Compound  Space group  System  Method  Remark  Result
monoclinic Cu$_2$HgSnSe$_2$S$_2$  C2  point defect Zn$_{\mathrm{i}}$  a hydrogen-like model (on r²SCAN's band mass)  a hydrogen-like estimate  donor level below the CBM 0.00 eV; depth ΔE of the deepest defect level from the closer of E$_c$ and E$_v$ 0.02 eV
alpha-gallium oxide hydroxide  Pnma  -  r²SCAN  -  net spin moment 0.0 μ_B/atom
Tl3NbTe4  I-43m  -  r²SCANh  -  E$_f$ -0.4 eV/atom
triclinic InAl$_7$Si$_{16}$O$_{40}$(O$_2$)$_4$  P1  -  r²SCAN+rVV10  -  atomic volume 12 Å³ per atom
monoclinic Sm$_2$MgPdO$_6$  P2$_1$/c  -  G0W0 from r²SCAN, before the exciton  4f levels left out  calculated E$_g$ (G0W0, no excitonic correction) 3.60 eV
monoclinic Cd$_2$Zn$_2$TeSe$_3$  C2  point defect As$_{\mathrm{Se}}$  the study of a defect (r²SCAN+rVV10, along one configuration coordinate)  -  Huang–Rhys parameter S of the defect center 7.9; width of the acceptor-related luminescence band at room temperature 0.22 eV
triclinic K$_2$V$_3$O$_8$  P$\bar{1}$  -  r²SCAN+U  -  shear modulus 17 GPa; elastic modulus 44 GPa
Cu2BeSiTe4  I-42m  -  r²SCAN  -  calculated E$_g$^dir 0.53 eV
trigonal Re$_2$Fe$_7$  P$\bar{3}$m1  -  r²SCAN  -  shear modulus 81 GPa; elastic modulus 218 GPa
Bi3Nb12VO36  P1  -  r²SCAN  -  shear modulus 60 GPa; elastic modulus 141 GPa
La12Y11GaO24(O2)12  Cm  (001) surface  r²SCAN  -  surface formation energy 0.8 J/m²
cubic Fe$_2$MoAl(331)  Fm$\bar{3}$m  -  r²SCAN  -  work function φ 4.4 eV